At the AM05 level, high-pressure hexagonal Li2CO3 shows a lowest optical-branch frequency at the BZ center (negative for an imaginary mode) of 141.2 cm^-1.
At the PBEsol level, LiAg7 in Fm-3m (+1.6% uniaxial strain along [110]) shows a D(E) averaged from about 0.2 eV below to about 0.2 eV above EF of 0.276 states/eV per atom.
At the PBE level, HfZr4Se10 in I4/m shows a volume of 24.4 Å3/atom.
When Sb2O5 (phase not stated) is measured, the band gap is 3.0 eV (anodic passive film on the metal). At the HSE06 level, Sb2O5 in P21/c shows a calculated band gap Eg of 1.90 eV.
According to HSE06, Rb2ScAgBr6 in Fm-3m (+3% biaxial strain in the (111) plane) has a calculated direct gap Eg,dir of 4.252 eV.
According to PBEsol, PbHg2ZnTe4 in Pmm2 (+0.5% biaxial strain in the (001) plane) has a maximum distance from Hg to its first-shell neighbors of 2.941 Å and a strain perpendicular to the (001) plane of -0.802 %.
At the PBEsol level, Li2NbBiO6 in R3 (ε_biax = +1.5% in the (0001) plane) shows a strain perpendicular to the (0001) plane of -0.514 %.
At the MACE-MPA-0 (machine-learned potential) level, Fe4RhCo3 in P4/mmm (pressurized to 6 GPa) shows a volume of 11.9 Å3/atom.